DFT results

[DFT-HSE06] MoPt2-type WPt2, (001) plane strained biaxially by +3%, remaining dimensions unchanged: frequency of the lowest Γ-point optical mode (negative values denote imaginary frequencies) = 93.36 cm⁻¹
[DFT-HSE06] SrSnNb2O8 in C2/m: frequency of the lowest Γ-point optical mode (negative values denote imaginary frequencies) = 76.05 cm⁻¹
[DFT-PBEsol] CuGa3Bi2Te2 in P-4m2, #115: frequency of the lowest Γ-point optical mode (negative values denote imaginary frequencies) = 28.23 cm⁻¹, average lattice thermal conductivity at room temperature = 7.204 W m-1 K-1, lattice thermal conductivity perpendicular to the c axis at room temperature = 7.872 W m-1 K-1, orientation-averaged phonon thermal conductivity at room temperature for isotopically pure material = 7.288 W m-1 K-1
[DFT-PBEsol] Al3P2As in I-4m2, #119: frequency of the lowest Γ-point optical mode (negative values denote imaginary frequencies) = 101.5 cm⁻¹, mean electronic dielectric constant ε∞ = 8.738, average lattice thermal conductivity at room temperature = 42.63 W m-1 K-1, lattice thermal conductivity perpendicular to the c axis at room temperature = 48.25 W m-1 K-1, orientation-averaged phonon thermal conductivity at room temperature for isotopically pure material = 42.63 W m-1 K-1, static refractive index n(0) averaged over directions = 2.956
[DFT-HSE06] HgScAu2Si2 in P-6m2, #187: frequency of the lowest Γ-point optical mode (negative values denote imaginary frequencies) = 65.24 cm⁻¹
[rVV10] Pb2CdO2I2 in C2/m, #12: frequency of the lowest Γ-point optical mode (negative values denote imaginary frequencies) = 47.60 cm⁻¹
[DFT (LDA)] fluorite titanium(IV) oxide in Fm-3m, #225: frequency of the lowest Γ-point optical mode (negative values denote imaginary frequencies) = 99.17 cm⁻¹
[DFT-PBEsol] ZnSiO3 (zinc metasilicate) in R32, #155: frequency of the lowest Γ-point optical mode (negative values denote imaginary frequencies) = 85.97 cm⁻¹, mean electronic dielectric constant ε∞ = 3.939, average lattice thermal conductivity at room temperature = 6.692 W m-1 K-1, lattice thermal conductivity perpendicular to the c axis at room temperature = 6.153 W m-1 K-1, orientation-averaged phonon thermal conductivity at room temperature for isotopically pure material = 6.786 W m-1 K-1, static refractive index n(0) averaged over directions = 1.985; vs measured: ZnSiO3 (amorphous): refractive index 1.65 (at 589 nm)
[DFT-r2SCAN] HfO2 in Pca21, +1.2% shear strain between [100] and [010]: frequency of the lowest Γ-point optical mode (negative values denote imaginary frequencies) = 121.5 cm⁻¹, mean electronic dielectric constant ε∞ = 4.701, static refractive index n(0) averaged over directions = 2.168; vs measured: unstrained HfO2 (phase not stated): electronic permittivity 4 (refractive index squared), refractive index 1.95 (infrared)
[DFT-PBEsol] Lu3Zn2Ga in P4/mmm, #123: frequency of the lowest Γ-point optical mode (negative values denote imaginary frequencies) = 69.44 cm⁻¹, ab-plane electron-phonon resistivity at room temperature = 33.03 μΩ-cm, c-axis resistivity due to electron-phonon scattering at room temperature = 37.08 μΩ-cm, electron-phonon coupling strength λ = 0.408, electron mean free path (EMFP) at room temperature = 4.581 nm
[DFT-PBEsol] ordered Sn0.5Ge0.5 in P3m1, #156, external pressure of 1.5 GPa: frequency of the lowest Γ-point optical mode (negative values denote imaginary frequencies) = 31.94 cm⁻¹
[PET-OMat-S (machine-learned potential)] Mg2Zn3S3Te2 in R3m, #160, under uniaxial strain of +2% in the [1-100] direction, other dimensions fixed: frequency of the lowest Γ-point optical mode (negative values denote imaginary frequencies) = 25.98 cm⁻¹